{"formula": "YScTaNbO8", "sg": "P2", "xc": "DFT-PBEsol", "average volume per atom [Å³/atom]": 12.0}
{"formula": "trigonal InCuAg4", "sg": "P3m1, no. 156", "case": "(11-20) face, 4.4 Å thick layer", "xc": "HSE12", "remark": "doubtful", "work function [eV]": 4.36}
{"formula": "CsCl-type AlNi", "case": "Hf substituting for Ni, 1 out of 16", "xc": "DFT-r2SCAN", "ΔE_sub [eV]": 3.07}
{"formula": "SrMgZn2Ge2", "case": "(11-20) film, about 9 Å thick (on the ordered crystal's own axes), with In for the outermost Zn", "xc": "DFT-PBEsol", "remark": "doubtful", "density of states within about 0.2 eV of the Fermi energy [states/eV per atom]": 0.437}
{"formula": "monoclinic Zn5S2SeTe2", "sg": "Cm, no. 8", "case": "Cl substituting for S (site 1 of 2), 1 out of 6", "xc": "DFT-HSE06", "remark": "doubtful: it includes the strain energy of another functional's geometry", "ΔE_sub [eV]": 1.75}
{"formula": "Mg4ZnCd3Te8", "sg": "C2", "xc": "r2SCAN+D3(BJ)", "remark": "doubtful: it includes the strain energy of another functional's geometry", "mixing energy relative to MgZnTe2 and MgCdTe2 in the I-42d structure [meV per atom]": 3.212}
{"formula": "InPt2Y", "case": "slab model of the (010) surface, ~9 Å thick, indexed on the ordered crystal's axes, outermost In replaced by Cd", "xc": "DFT-PBEsol", "work function [eV]": 4.22}
{"formula": "V2CdBr6", "sg": "C2/m", "xc": "r2SCAN+D3(BJ)", "remark": "not the ground state", "CBM effective mass [m_e]": 0.45}
{"formula": "monoclinic Sc2Sb2Se3Te3", "sg": "Cm, no. 8", "case": "two-dimensional structure, 2 layers thick", "xc": "HSEsol+SOC", "remark": "doubtful: the gap is so narrow that the bands may be crossed or inverted", "theoretical lowest direct bandgap [eV]": 0.052}
{"formula": "rhombohedral Al2Mo3W3", "sg": "R32, no. 155", "case": "neutral antisite Al on the Mo sublattice, simulation box of 32 atoms", "xc": "DFT-HSE06", "density of states within about 0.4 eV of the Fermi energy [states/eV per atom]": 0.341}
{"formula": "Co3Cr", "case": "slab model of the (0001) surface, about 8 Å thick, with iron in place of the outermost cobalt", "xc": "DFT (LDA)", "remark": "doubtful", "work function [eV]": 5.53}
{"formula": "In4GaTe5", "sg": "Immm", "case": "(010) surface, 6.1 Å film", "xc": "DFT-PBEsol", "work function [eV]": 4.36}